LDA predicts that cubic Ca3AsI3 (Pm-3m) has a bulk elastic modulus of 37 GPa.